Calculations on Mg2CdZnTe4 (space group P-4m2) (+3% biaxial strain in the (110) plane, other dimensions held) with N12-SX yield a calculated E_g (direct) of 2.150 eV.
Calculations on V₂NiSi₂ (space group Immm) with DFT (PBEsol) (remark: without LO-TO splitting) yield a maximum zone-center phonon frequency (no LO-TO splitting) of 548 cm⁻¹.
With BLYP, we obtain for WC-type molybdenum phosphide a mean density of states in a window of roughly ±0.2 eV centred on E_F of 0.462 states/eV per atom, a mean Fermi speed of 5.364 10⁵ m/s, a Drude ħω_p (rms average over x, y and z) of 5.026 eV, an in-plane Drude plasma frequency of 4.732 eV, an intraband plasma energy for polarisation parallel to the c axis of 5.567 eV and a product of resistivity and electron mean free path, averaged over directions of 11.81 10⁻¹⁶ Ω m².
With r2SCAN meta-GGA, we obtain for Cd₂Zn₄S₃Te₃ (space group P3m1) a calculated E_g (direct) of 0.360 eV.
With r2SCAN meta-GGA, we obtain for CdZn₄S₄Se (space group R3m) an effective mass of electrons of 0.17 m₀.
Calculations on Hf2NS (space group P63/mmc) with r2SCAN meta-GGA yield a basal-plane ρ_e-ph at 300 K of 28.16 μΩ cm, a c-axis ρ_e-ph at 300 K of 65.76 μΩ cm, an electron-phonon interaction constant lambda of 0.876 and an electron mean free path at 300 K of 3.427 nm.
Calculations on PtNi5 (space group P-6m2) with HSE06 hybrid DFT (remark: doubtful: the cell isn't fully relaxed) yield an atomic volume of 12.4 Å3/atom.
Calculations on Zn₂WMoN₄ (space group P6̄m2) with DFT (PBEsol) yield an atomic volume of 9.7 Å3/atom.
Calculations on PdPt₅Ag₂ (space group Immm) (-1.6% uniaxial strain along [001]) with PET-OMat-S (machine-learned potential) yield an E(ε) − E(0) of 1.263 meV atom⁻¹ and a uniaxial normal stress (compression negative) of -1.549 GPa.
Calculations on MgZnK₂F₆ (space group Fm3̄m) (on the lattice of MgZnTl2F6) with PET-MAD-S 1.6 (machine-learned potential) yield a lowest ω_opt(Γ) (< 0 if imaginary) of 91.53 cm⁻¹.
Calculations on Mg2GeSiP4 (space group I-4) (on the lattice of Mg2SnSiP4) with HSE06 hybrid DFT yield a lowest ω_opt(Γ) (< 0 if imaginary) of 131.2 cm⁻¹.
Calculations on LiLaSe2 (space group P-3m1) with HSE06 hybrid DFT yield a calculated band-gap energy of 2.57 eV.
Calculations on AuGeAs (space group R3m) with SCAN (remark: doubtful: it includes the strain energy of another functional's geometry) yield a heat of formation of -0.06 eV atom⁻¹.
With r2SCAN+rVV10+SOC, we obtain for BaAs₃ (space group C2/m) a mean density of states in a window of roughly ±0.2 eV centred on E_F of 0.059 states/eV per atom.
Calculations on tin sesquisulfide (space group P3̄m1) with DFT-LDA (remark: without LO-TO splitting) yield a maximum zone-center phonon frequency (no LO-TO splitting) of 290 cm⁻¹.
With OFR2, we obtain for Cu5Sn2 (space group P4/mmm) a mean density of states in a window of roughly ±0.2 eV centred on E_F of 0.313 states/eV per atom.
With SOGGA, we obtain for La₂PtCuGe₂ (space group P6̄m2) a heat of formation of -0.86 eV atom⁻¹.
Calculations on BaAl2 (space group Fd-3m) with OFR2 yield a mean density of states in a window of roughly ±0.2 eV centred on E_F of 0.549 states/eV per atom.
With AM05, we obtain for Ta₂WRu (space group F4̄3m) a mean density of states in a window of roughly ±0.2 eV centred on E_F of 0.653 states/eV per atom and a mean Fermi speed of 3.483 10⁵ m/s.
With r2SCAN meta-GGA, we obtain for BaSiTe3 (space group P-1) an effective mass of electrons of 0.81 m₀.
With r2SCAN meta-GGA, we obtain for NaBiHf₂O₆ (space group R3) (+2% uniaxial strain along [11-20]) an E(ε) − E(0) of 3.196 meV atom⁻¹ and a uniaxial normal stress (compression negative) of 3.841 GPa.
With r2SCAN meta-GGA, we obtain for Al5NAsP2Sb (space group Cm) a density of 3.407 g/cc, a mean nearest-neighbour distance of 2.233 Å, a cell parameter a of 20.08 Å, a lattice parameter b of 3.824 Å, a lattice constant c of 5.362 Å and a β angle of the conventional unit cell of 105.3 degrees.
With HSE06 hybrid DFT, we obtain for LaPdO4 (space group P-1) (remark: doubtful: the run may have ended in a false, metastable or unconverged electronic or spin state) a mean density of states in a window of roughly ±0.2 eV centred on E_F of 0.224 states/eV per atom.
Calculations on Ba₂ZrMnO₆ (space group Fm3̄m) with DD-PBE0 (remark: not the ground state) yield a net magnetization of 0.30 μ_B/atom.